CeRu2B2 (space group Fddd) | DFT-r2SCAN | Bader partial charge averaged over Ce sites 1.58 e | Bader partial charge averaged over Ru sites -0.45 e | Bader partial charge averaged over B sites -0.35 e
AgUBr5 (space group C2/c) | r2SCAN+rVV10 | magnetisation μ0M 0.10 T
ScPSe3S (space group P-1) | r2SCAN+rVV10 | E_hull 5 meV atom⁻¹ | cohesive energy (E_coh) 4.07 eV per atom | ρ_calc 3.86 g/cm^3
BaInGa2Ge (space group Imm2) | DFT-r2SCAN | V/N 24.7 Å3/atom